compound	symmetry	theory	mean hole effective mass mh* [m_0]
Ca4ZnO5	R-3m	r2SCAN+rVV10, averaged at 300 K	1.90
La3YO6	R-3	r2SCAN, averaged at 300 K, over all directions	7.79
Mg4VO5	C2/m	r2SCAN+rVV10, without spin-orbit coupling, averaged at 300 K, over all directions	7.75
orthorhombic lanthanum indium oxide	-	r2SCAN+rVV10, averaged at 300 K	1.33